{"formula": "freestanding anatase-phase (I41/amd) TiO2 nanosheet with (112) faces and 2 cation layers", "case": "bare", "xc": "LDA on r²SCAN+rVV10 geometries", "remark": "not checked against measurements; the film left that phase as it relaxed, and what it became depends on the search; these methods wrongly put other TiO2 phases below rutile", "relative energy E_rel (bulk P42/mnm rutile = 0) [meV per cation]": 731.4}